When ordered Ba0.8Sr0.2Te (R-3m) is calculated with PBEsol, the directionally averaged hole effective mass (harmonic mean) is 0.362 m_0, the isotropic shear modulus μ (Hill approximation) is 18.42 GPa, the Hill-averaged Young's modulus is 46.54 GPa, the elastic modulus C11 is 55.84 GPa and the elastic modulus C12 is 17.24 GPa.

When strontium aluminum tantalate (I4/m) is calculated with HLE16 (remark: doubtful), the directionally averaged hole effective mass (harmonic mean) is 1.440 m_0.

We ran WC on RbSnS2F (P21/m) (remark: doubtful) and found that its directionally averaged hole effective mass (harmonic mean) is 2.519 m_0.

We ran r2SCAN+rVV10 on Rb4HIBr2 (P2/m) (remark: doubtful) and found that its directionally averaged hole effective mass (harmonic mean) is 6.846 m_0.

When GaSbSSe3 (P1) is calculated with PBEsol, the directionally averaged hole effective mass (harmonic mean) is 0.332 m_0, the isotropic shear modulus μ (Hill approximation) is 6.98 GPa, the Hill-averaged Young's modulus is 17.87 GPa, the isotropic Poisson ratio (VRH) is 0.281 and the longitudinal sound speed in the polycrystalline material is 2.205 km/s.

We ran r2SCAN on In2Al5As7 (I-4m2) and found that its directionally averaged hole effective mass (harmonic mean) is 0.238 m_0.

When AgGaSnS4 (I-4) is calculated with HSE06 (remark: doubtful), the directionally averaged hole effective mass (harmonic mean) is 0.562 m_0.

When SrCd2C3N6 (C2/m) is calculated with r2SCAN, the directionally averaged hole effective mass (harmonic mean) is 1.247 m_0, the isotropic shear modulus μ (Hill approximation) is 20.12 GPa, the Hill-averaged Young's modulus is 55.90 GPa, the max. Γ phonon freq. (computed cell) is 2080 cm-1, the ΔH_mix relative to CdCN2 (R-3m) and SrCN2 (R-3m) is 5.441 meV atom⁻¹ and the isotropic Poisson ratio (VRH) is 0.389.